P2STe3Y6 in C2/m, No. 12
functional: r²SCAN+rVV10
ε2^inter(0.5 eV): 30
ε2^inter(0.75 eV): 20
ε2^inter(1 eV): 6.1
ε2^inter(1.25 eV): 3.1
ε2^inter(1.5 eV): 2.8
ε2^inter(2 eV): 8.6